Simulation summary

Within r2SCAN, neutral zirconium on the titanium site (ZrTi) in C4MoTiZr2 in C2/m (32-atom cell) is found to have a density of states within about 0.4 eV of the Fermi level of 0.320 states/eV per atom. Within r²SCAN+D3(BJ)-ATM, a neutral vacant selenium site (VSe) (5-fold site) in Ca6Se8Y in Fm-3m (30-atom cell) is found to have a density of states within about 0.4 eV of the Fermi level of 0.000 states/eV per atom.